At the HSE06 ΔSCF on r2SCAN+rVV10 geometries level, an N atom (bonded to 2 C and Hf) of intact adsorbed HfCp(NMe2)3 on bare β-Si3N4(0001) (coverage 0.67 per nm²) (remark: its lab check passed, but had no case like this; the surface is metastable, as it has a lower form; partly dissociated, with a bond stretched by over 18%; at best metastable, as a reacted form is lower) shows an EB(N 1s) (adsorbate-free surface E_vac = 0, calibrated to one experimental line) of 403.25 eV and a nitrogen 1s core-electron binding energy shift (ΔCEBE) from the same level in the substrate of 0.59 eV.

According to PBEsol ΔSCF on r2SCAN+rVV10 geometries, an N atom (in C2H5N; bonded to 2 C, and to Cu of the surface) of the adsorbed product of the step NMe2* → MeN=CH2* + H* (earlier: NMe2 is adsorbed alone) on pristine Cu(111) (adsorbed at a surface density of 1.14 × 10¹⁴ per cm²) (remark: its lab check passed, but had no case like this; the product may have lower forms) has a N 1s BE (vs. EF, one-point calibration to experiment) of 399.16 eV.

At the PBEsol ΔSCF on r2SCAN+rVV10 geometries level, an N atom (in C9H17N2Zr; bonded to 2 C and Zr; N-C 1.45 Å, N-Zr 2.10 Å) of the adsorbed product of the step O-H* + ZrCp(NMe2)3 → O-Zr(C5H5)(NMe2)2* + HNMe2 on hydroxylated monoclinic HfO₂(-111) slab carrying 2.3 terminal OH groups, 2.3 bridging OH groups and 2.3 H₂O molecules per square nanometer of surface (adsorbed at a surface density of 0.76 × 10¹⁴ per cm²) (remark: its lab check passed, but had no case like this; the product may have lower forms) shows an EB(N 1s) (adsorbate-free surface E_vac = 0, calibrated to one experimental line) of 402.16 eV.

According to PBEsol ΔSCF on r2SCAN+rVV10 geometries, an N atom (bonded to 2 C and Zr, and to Si of the surface) of intact adsorbed Zr(NMe2)4 on α-cristobalite SiO2(101) with 4.9 F per nm² (coverage 0.61 per nm²) (remark: its lab check passed, but had no case like this; at best metastable, as a reacted form is lower) has an EB(N 1s) (adsorbate-free surface E_vac = 0, calibrated to one experimental line) of 405.32 eV.

According to HSE06 ΔSCF on r2SCAN+rVV10 geometries, a surface N atom (bonded to 2 H and Al, and to Si of the adsorbate; 0.1 Å above the adsorbate-free surface's top heavy atom; one of 2 alike) beside intact adsorbed SiCl4 on NH₂/H-terminated AlN(10-10) (one NH₂ on each top-layer Al, one H on each top-layer N) (adsorbed at a surface density of 1.08 × 10¹⁴ per cm²) (remark: its lab check passed, but had no case like this) has an EB(N 1s) (adsorbate-free surface E_vac = 0, calibrated to one experimental line) of 403.11 eV and a nitrogen 1s core-electron binding energy shift (ΔCEBE) from the same level in the substrate of 2.17 eV.

At the RPBE ΔSCF on r2SCAN+rVV10 geometries level, an N atom (bonded to 2 C and Si) of intact adsorbed SiH(NMe2)3 on clean, distorted cubic TaN(100) surface (adsorbed at a surface density of 0.65 × 10¹⁴ per cm²) (remark: its lab check passed, but had no case like this; the thin slab distorts; the surface is metastable, as it has a lower form; the slab is probably too thin, so it may be 0.4 eV off; the hole is probably overscreened in this small cell) shows a N 1s BE (vs. EF, one-point calibration to experiment) of 399.39 eV and a nitrogen 1s core-electron binding energy shift (ΔCEBE) from the same level in the substrate of 0.94 eV.